With HSE, we obtain for MgBe2Te2Se (P3m1) a calculated bandgap energy of 2.9 eV.